First-principles data

At the GGA-PBEsol level, cubic PtHgSi (space group F4̄3m, cubic) shows a softest optical mode frequency at q = 0 (negative if unstable) of 148.2 cm^-1.